Task: estimate the r2SCAN meta-GGA result for Sc(Ta) (site 1 of 3) in C7MoTa6 in C2/m (1 in 18).
Answer: lattice parameter a 10.45 Å, cell length b 3.145 Å, c-axis length 9.454 Å, mean distance between the dopant and its 6 nearest neighbours 2.258 Å and change in average atomic volume 0.273 %

Task: estimate the PET-MAD-S 1.6 (machine-learned potential) result for In(Pb) in CLa3Pb in R-3m (1 in 7).
Answer: substitutional energy 0.40 eV

Task: estimate the rMS-RPBEl result for In3Pd12W in P4/mmm.
Answer: electronic DOS in a window of about ±0.4 eV centered on the Fermi energy 0.532 states/eV per atom

Task: estimate the rVV10 result for InMgZn in P-6m2 (remark: doubtful: it includes the strain energy of another functional's geometry).
Answer: formation energy from the elements 0.03 eV/atom

Q: What does HSE06 hybrid DFT give for the (10-10) surface of Y6RuGa2 in P-62m (6.7 Å film)?
A: The computed VBM–CBM gap is 0.00 eV.

Q: What does HSE06 hybrid DFT give for the (010) surface plane of As2Ga2InSb in Cm (6.3 Å film)?
A: The average nearest-neighbor distance ⟨dNN⟩ is 2.515 Å, the slab thickness between the outermost nuclei is 4.827 Å and the minimum interatomic distance is 2.425 Å.

Q: What does optPBE-vdW give for a neutral Zn vacancy (site 3 of 4) in Mg3IrZn8 in P3m1 (36-atom cell)?
A: The electronic DOS in a window of about ±0.4 eV centered on the Fermi energy is 0.258 states/eV per atom.

Task: estimate the HSE06 hybrid DFT result for the (010) surface plane of double perovskite La2O6TiZn (11.2 Å film).
Answer: electron affinity 2.00 eV

Q: What does SCAN+rVV10 give for an ultrathin sheet of Ga6SSe3Te2 in Cm (1 layer) (remark: doubtful: it includes the strain energy of another functional's geometry)?
A: The formation energy from the elements is -0.46 eV/atom.

Q: What does vdW-DF2 give for the (11-20) surface plane of MnPdS2 in R-3m (4.7 Å film) (remark: doubtful: it includes the strain energy of another functional's geometry)?
A: The surface formation energy is 0.61 J/m².

Task: estimate the HISS result for a (100)-oriented slab of AgO4VZn (about 8 Å thick, with Se for the outermost O).
Answer: ionization potential 6.40 eV

Q: What does SevenNet-l3i5 (machine-learned potential) give for the (010) surface of Sc2Te3 in P21/m (8.1 Å film)?
A: The surface formation energy is 0.51 J/m².

Task: estimate the r2SCAN meta-GGA result for neutral V(Ba) (site 2 of 3) in Ba3CoMn2O9 in R3m (30-atom cell, from the pure elements).
Answer: energy of formation 8.77 eV

Q: What does DFT (PBEsol) give for Li substituting for Ga (next to 8 Ga and 1 Ge) in Ga8Ge in C2/m (1 in 24)?
A: The lattice parameter a is 2.762 Å, the cell length b is 15.64 Å, the c-axis length is 7.540 Å, the mean distance between the dopant and its 9 nearest neighbours is 2.850 Å and the change in average atomic volume is -0.789 %.

Task: estimate the r2SCAN meta-GGA result for the (10-10) surface plane of Ca2Ir3V in P63/mmc (4.7 Å film).
Answer: surface formation energy 1.57 J/m²

Task: estimate the r2SCAN-L result for Cu5Ni4 in I4/mmm.
Answer: electronic DOS in a window of about ±0.2 eV centered on the Fermi energy 0.890 states/eV per atom, spin polarization near EF -47.10 % and maximum atom-resolved spin moment 0.275 Bohr magnetons

Task: estimate the DFT (PBEsol) result for a (110)-oriented slab of Ge4IrPt (about 8 Å thick).
Answer: work function Φ 4.83 eV

Q: What does optB88-vdW give for 2H-NbSe2?
A: The electronic DOS in a window of about ±0.4 eV centered on the Fermi energy is 0.746 states/eV per atom.

Task: estimate the HSE06 hybrid DFT result for Cd(Sn) (site 1 of 8) in AuCuSn2 in P3m1 (1 in 24).
Answer: electronic DOS in a window of about ±0.4 eV centered on the Fermi energy 0.299 states/eV per atom

Task: estimate the BEEF-vdW result for RuCo4Ga3 in P4/mmm.
Answer: electronic DOS in a window of about ±0.4 eV centered on the Fermi energy 0.845 states/eV per atom, spin polarization near EF 0.67 % and maximum atom-resolved spin moment 0.609 Bohr magnetons

Q: What does r2SCAN meta-GGA give for the (110) surface plane of Ni5Pt4 in C2/m (10.0 Å film)?
A: The work function Φ is 4.90 eV.

Task: estimate the HSE06 hybrid DFT result for the (001) surface of Hf3Zr2Ti2N7 in C2/m (13.9 Å film).
Answer: electronic DOS in a window of about ±0.2 eV centered on the Fermi energy 0.327 states/eV per atom

Q: What does r2SCAN meta-GGA give for BCaRu in P4/nmm?
A: The atomic volume is 21.4 Å^3/atom.

Q: What does TM give for neutral V(Ga) (site 3 of 3) in Al3As2Ga3P4 in Cm (36-atom cell) (remark: doubtful: the moment doesn't fit the electron count, so bands are partly filled on this k-mesh)?
A: The net spin magnetic moment per cell is 1.115 Bohr magnetons and the maximum atom-resolved spin moment is 0.229 Bohr magnetons.